First-principles data

Task: estimate the r²SCAN+rVV10 result for the etch step (*Si)(*SiH)2SiF + H2O2(g) → (*Si)(*SiH)SiF(OH) + *SiH(OH) (H2O2 breaking the Si-Si chain bond) on hydrogen-terminated silicon (110) with one Si-H bond per top-layer atom (1.25 nm² cell).
Answer: shorter of the two new Si-O bond lengths in the product 1.64 Å and length of the new Si-O bond in the product, longer of two 1.68 Å